First-principles data

Compound; Space group; System; Method; net spin magnetic moment per cell [μB]; Largest atomic spin magnetic moment [μB]
Mg2ZnO3; P-3m1; Ag substituting for Zn, 1 in 4; PBEsol; 1; 0.413